Computed values

[r²SCAN] Zr₃TiBi₂ (space group Immm), (011) surface, terminated by Bi over Ti: work function φ = 4.17 eV
[r²SCAN] HfZrAu₄ (space group P4/mmm), (001) surface, terminated by Au over Hf: work function φ = 5.20 eV
[r²SCAN] CaLaPtCu (space group Amm2), (001) surface, ending in La over Pt: work function φ = 2.48 eV
[r²SCAN] Ti₃CuO (space group Cmcm), (010) surface, terminated by Ti over 2 O: work function φ = 2.82 eV
[r²SCAN] Nd₄MgIr (space group F-43m), (100) surface, terminated by 2 Ir over 2 Nd: work function φ = 3.22 eV
[r²SCAN] ZrFeSi (space group Pnma), (100) surface, terminated by Zr over Fe: work function φ = 2.88 eV
[r²SCAN] Zr5AlPb3 (space group P63/mcm), (10-11) surface, ending in half a plane of Pb over Zr: work function φ = 3.78 eV
[r²SCAN] Ca₂Ta₂O₆F (space group Fd-3m), (111) surface, terminated by 3 O over CaTa₃: work function φ = 2.68 eV
[r²SCAN] Sc₂InSe (space group P6₃/mmc), (10-10) surface, terminated by In (out of Sc₂In) over 2 Sc (out of Sc₂In) and 2 Se: work function φ = 3.29 eV
[r²SCAN] ScMgCo4 (space group F-43m), (111) surface, ending in Co over Sc: work function φ = 3.48 eV
[r²SCAN] Nb₄AlC₃ (space group P6₃/mmc), (0001) surface, terminated by Nb over C: work function φ = 4.50 eV
[r²SCAN] HoPtAl (space group Pnma), (001) surface, ending in Ho over Pt: work function φ = 3.30 eV